Within LDA, CoAgTe4 in P2/m (at 1 GPa) (remark: without LO-TO splitting) is found to have a highest zone-center phonon frequency of 246 cm-1.